Computed values

According to PET-OMat-S (machine-learned potential), InSnCu2 (space group #164) (P-3m1 order with 25% unlike pairs) has an energy difference ΔE with respect to the P-3m1 arrangement having 50% dissimilar-atom pairs of 6.073 meV per atom.